First-principles data

gaseous GeMe2(vinyl), name: dimethyl(vinyl)germanium | ωB97X-D3(BJ) | Hirshfeld charge on the Ge atom: 0.28 e | Hirshfeld charge on each methyl ligand: -0.08 e | Hirshfeld charge on the vinyl ligand: -0.11 e | Hirshfeld spin population on the Ge atom: 0.71 | Hirshfeld spin population on each methyl ligand: 0.08 | Hirshfeld spin population on the vinyl ligand: 0.12
gas-phase reaction HfMe4 + NH3 → HfMe3(NH2) + CH4 | ωB97M(2)//PBE0-D3(BJ) (remark: not checked against measurements) | reaction enthalpy at 298 K: -119.5 kJ/mol
RuH(PF2) on Ru(0001) | rev-vdW-DF2 | shortest bond from adsorbate Ru to surface Ru: 2.42 Å | shortest bond from adsorbate P to surface Ru: 2.27 Å | shortest bond from adsorbate H to surface Ru: 1.78 Å | Ru-P bond length within the adsorbate: 2.30 Å | longest F-P bond length within the adsorbate: 1.62 Å | Ru-H bond length within the adsorbate: 1.83 Å
HfZrO4 in Pc, Si on Hf's site next to interstitial H, polar orthorhombic phase, Hf and Zr in alternate (001) planes, charge -1 | r2SCAN (remark: such values missed their lab check) | initial-state O 1s binding-energy shift from the perfect crystal (one atom 2.0 Å from the defect's centre, the lower in value of 2 sorts there): 0.41 eV | initial-state O 1s binding-energy shift from the perfect crystal (one atom 2.0 Å from the defect's centre, the higher in value of 2 sorts there): 0.56 eV | initial-state O 1s binding-energy shift from the perfect crystal (one atom 2.1 Å from the defect's centre): 0.51 eV | initial-state O 1s binding-energy shift from the perfect crystal (one atom 2.4 Å from the defect's centre): -0.77 eV | initial-state O 1s binding-energy shift from the perfect crystal (one atom 2.5 Å from the defect's centre, the lower in value of 2 sorts there): -0.80 eV | initial-state O 1s binding-energy shift from the perfect crystal (one atom 2.5 Å from the defect's centre, the higher in value of 2 sorts there): -0.58 eV
clean (100) surface of silicon with p(2×2) ordering of buckled dimers, surface Si atom (bonded to 2 Si, and to F and N of the adsorbate; 0.4 Å below the adsorbate-free surface's top heavy atom) beside reacted NF3 (split into N (on Si) and 3 × F (on Si)), coverage 0.85 per nm² | r2SCAN ΔSCF on r2SCAN+rVV10 geometries (remark: other products may be lower) | core-level Si 2p3/2 binding energy (from the vacuum level of the adsorbate-free surface, calibrated to one measured line): 105.87 eV | core-level Si 2p3/2 binding-energy shift (relative to the substrate's own line): 1.63 eV | initial-state part of the Si 2p3/2 shift (relative to the substrate's own line): 0.99 eV | final-state (screening) part of the Si 2p3/2 shift (relative to the substrate's own line): 0.64 eV
isolated neutral C–Os atom pair, lowest electronic state found | scalar-relativistic r2SCAN | energy of the next electron configuration found above the lowest (0.2 Å apart): 0.22 eV | energy of the next electron configuration found above the lowest (0.25 Å apart): 0.25 eV | energy of the next electron configuration found above the lowest (0.3 Å apart): 0.50 eV | energy of the next electron configuration found above the lowest (0.35 Å apart): 0.97 eV | energy of the next electron configuration found above the lowest (0.7 Å apart): 0.53 eV | energy of the next electron configuration found above the lowest (0.8 Å apart): 0.28 eV
gas-phase reaction Al(CH3CH(CH2)CH3)2(MeCp) → Al(CH3CH(CH2)CH3)(MeCp)(CH3) + CH3CHCH2 | RPBE//PBE0-D3(BJ) (remark: not checked against measurements) | reaction enthalpy at 298 K: 36.8 kJ/mol
gaseous Ru(hfac)2(CO)2, 10 Pa in 100 Pa of N2, hfac: hexafluoroacetylacetonate | unimolecular rate theory on PBE0-D3(BJ) (remark: the same calculation in ωB97M-V missed its lab check on main-group rates) | log10 of an upper bound on the total one-step unimolecular decomposition rate in s⁻¹ (100 °C): -7.0 | log10 of an upper bound on the total one-step unimolecular decomposition rate in s⁻¹ (200 °C): -1.7 | log10 of an upper bound on the total one-step unimolecular decomposition rate in s⁻¹ (300 °C): 1.7 | log10 of an upper bound on the total one-step unimolecular decomposition rate in s⁻¹ (400 °C): 4.1 | temperature at which an upper bound on the total one-step unimolecular decomposition rate reaches 0.01 s⁻¹: 195 °C
acetic acid adsorbed on β-Si3N4(0001) with 6.0 F and 6.0 NH per nm², coverage 0.67 per nm², intact | RPA+rSE@PBEsol//r2SCAN+rVV10 (remark: not checked against measurements) | adsorption energy (negative if bound): -0.63 eV
asymmetric 50.1° grain boundary (2 -3 0)/(-2 8 -7) (Σ39) in L12 Ni3Si | r2SCAN | radius of the largest interstitial hole, to the nearest nucleus: 1.96 Å
substitution of NH3 for H2O in aqueous [VO(H2O)5]²⁺ to form [VO(NH3)(H2O)4]²⁺ | r2SCAN-D4/SMD//B3LYP-D4 with 12 explicit outer waters (remark: the same calculation in ωB97M-V/SMD missed its lab check; the method's mean absolute error on like measurements is 1.9 log units; a structure keeps a stray imaginary mode) | log10 of the binding constant at 25 °C: 5.2
substitutional In at the B site with an adjacent H adatom in a freestanding h-BN monolayer | HSE06 (remark: depends on the cell's size; not checked against measurements) | formation energy when neutral (from solid In, H2 gas and α-B): 5.56 eV